* In3GaP4 (P3m1): r2SCAN lowest optical phonon at the zone centre (negative if imaginary) 47.13 cm⁻¹, mean lattice thermal conductivity at 300 K 38.46 W/(m K), lattice thermal conductivity across the c axis at 300 K 40.19 W/(m K), lattice thermal conductivity along the c axis at 300 K 35.00 W/(m K), mean lattice thermal conductivity at 300 K with a single isotope of each element 38.92 W/(m K)